TM predicts that Hf2Ir3 (I4/mmm, no. 139) has a density of states within about 0.4 eV of the Fermi energy of 0.747 states/eV per atom.

HSE06 hybrid DFT gives TaWRu4In2 (R-3m, no. 166) (superlattice with a 1 + 1 repeat) a density of states within about 0.4 eV of the Fermi energy of 0.700 states/eV per atom.

rVV10 predicts that Hf6FeSe2 (P-62m, no. 189) has a density of states within about 0.4 eV of the Fermi energy of 0.699 states/eV per atom.

DFT (PBEsol) gives CaLaCu2Si2Ge2 (Cm) (2 + 2 superlattice) a density of states within about 0.4 eV of the Fermi energy of 0.323 states/eV per atom.

DFT-LDA gives Nb2Ni3 (P4/nmm, no. 129) a density of states within about 0.4 eV of the Fermi energy of 0.687 states/eV per atom.

v2-sregTM predicts that L21 TaNi2Al has a density of states within about 0.4 eV of the Fermi energy of 0.608 states/eV per atom.

DFT (PBEsol) gives VIr2Si3 (R3m, no. 160) a density of states within about 0.4 eV of the Fermi energy of 0.407 states/eV per atom.

DFT (PBEsol) gives CoNiAu2Cu2In2 (P-4m2) (1 + 1 superlattice) (remark: not the ground state) a density of states within about 0.4 eV of the Fermi energy of 0.550 states/eV per atom, a degree of spin polarisation around EF of -17.22 % and a largest single-site spin moment (m_max) of 0.546 μ_B.